With PBEsol, we obtain for MnPdNi4 (F-43m) (UUDD spin arrangement) a calculated VBM–CBM gap of 0.00 eV.